Simulation summary

crystal	space group	system	theory	remark	surface energy [J m⁻²]
Ga4Ir4LaK (001) surface	P4/mmm	differently terminated	DFT-PBE	-	0.55
Hf2N2Te (001) surface	Immm	differently terminated	r2SCAN+rVV10	may be polar	1.61
AgLaCaSi2 (010) surface	Cmcm	-	DFT-r2SCAN	-	0.55
GaCuPt2 (111) surface	P4/mmm	-	DFT-r2SCAN	-	1.52
AcO (111) surface	Fm-3m	-	DFT-PBE	-	0.60
Pt3Ba6Ra2P3 (10-11) surface	R3	-	DFT-r2SCAN	-	0.54
Ir3LaB2 (001) surface	C2/m	-	DFT-r2SCAN	-	1.41
AgS	Fm-3m	(111) surface	DFT-r2SCAN	-	1.06
InAc (111) surface	Pm-3m	-	r2SCAN+rVV10	-	0.95
WB2P4 (20-21) surface	P6_3mc	-	DFT-r2SCAN	may be polar	2.17
MoV (102) surface	P4/nmm	-	DFT-PBE	-	2.71
OsY2Li (110) surface	Fm-3m	-	r2SCAN+rVV10	-	1.50